{"formula": "Ba2AuO2Br", "sg": "R-3m, #166", "xc": "r2SCAN meta-GGA", "mean electron mass [electron masses]": 0.66}